| Crystal | Symmetry | System | Method | Average DOS within approximately ±0.4 eV of the Fermi level [states/eV per atom] |
|---|---|---|---|---|
| HfTe2 | P63mc, no. 186 | Hf_i[0] defect, 24-atom cell | HISS | 0.317 |
| MgYSn2 | I4/mmm, no. 139 | - | GGA-PBEsol | 0.463 |
| SrAg2BiF8 | P-1, no. 2 | - | r2SCAN-L | 0.510 |
| WPt4Cu3 | C2/m, no. 12 | - | HISS | 0.292 |